Calculated properties

According to PBEsol+DMFT, WMoIrAl (F4̄3m, #216) has a maximum long-time d-shell magnetic moment in the paramagnetic phase of 0.078 μ_B, a highest instantaneous on-site magnetic moment of the d electrons of 1.652 μ_B and a ratio of the quasiparticle effective mass to the band mass of 1.044.